Simulation summary

- monoclinic HfO2 in P21/c, Al on Hf's site next to Al on Hf's site, net spin 1 μB at charge +1 and 0 μB at charge 0: HSE06 (remark: the same atoms are lower as another defect) (0/+) CTL above the VBM 0.91 eV, donor ionization energy (0/+) 4.81 eV